Computed values

Tl2CuPdF6 (#139) by r2SCAN shifted to the HSE06 gap -> refractive index for 589 nm light polarised normal to the c axis 2.13, index of refraction along c at a wavelength of 589 nm 2.03
BaCa2BiAs (#99) by r2SCAN shifted to the HSE06 gap + spin-orbit coupling -> refractive index for 589 nm light polarised normal to the c axis 3.54, index of refraction along c at a wavelength of 589 nm 3.97
Cs2NpF8 (#139) by r2SCAN shifted to the HSE06 gap -> refractive index for 589 nm light polarised normal to the c axis 1.50, index of refraction along c at a wavelength of 589 nm 1.52
CoNb2O6 (Pbcn) by r2SCAN+U shifted to the HSE06 gap -> refractive index along the a axis at 589 nm 2.40, b-axis refractive index at 589 nm 2.30, index of refraction along c at a wavelength of 589 nm 2.41
strontium stannate (SrSnO3) (#148) by r2SCAN shifted to the HSE06 gap -> refractive index for 589 nm light polarised normal to the c axis 1.88, index of refraction along c at a wavelength of 589 nm 1.85
C20H14CdO10 (#2) by r2SCAN+rVV10 shifted to the HSE06 gap -> n(589 nm) at 8° from the b axis 1.56, refractive index at 589 nm in a direction 30° from the a axis 1.92, principal index of refraction at λ = 589 nm with vibration direction 25° from c 2.30
RbGd2CuSe4 (Cmcm) by r2SCAN+rVV10 shifted to the HSE06 gap -> refractive index along the a axis at 589 nm 2.79, b-axis refractive index at 589 nm 2.66, index of refraction along c at a wavelength of 589 nm 2.86
Li8Sb2Se (#71) by r2SCAN shifted to the HSE06 gap -> refractive index along the a axis at 589 nm 2.93, b-axis refractive index at 589 nm 3.24, index of refraction along c at a wavelength of 589 nm 3.08